formula	space group	system	functional	remark	result
Cd2MgTe3	Cc	Te-on-Cd antisite, position 4a, x/a = 0.0, y/b = 0.42, z/c = 0.0	r2SCAN+rVV10 with HSE06 band edges	-	E(+/2+) - E_VBM 0.23 eV; E_CBM - E(+/2+) 1.92 eV; E(0/+) - E_VBM 0.65 eV; donor ionization energy (0/+) 1.50 eV; acceptor ionization energy (−/0) 1.46 eV; E_CBM - E(−/0) 0.69 eV
sinoite (Si2N2O)	-	N vacancy next to O-site F	PBE0	F_O–v_N can rearrange into a lower defect	E(2−/−) - E_VBM 5.31 eV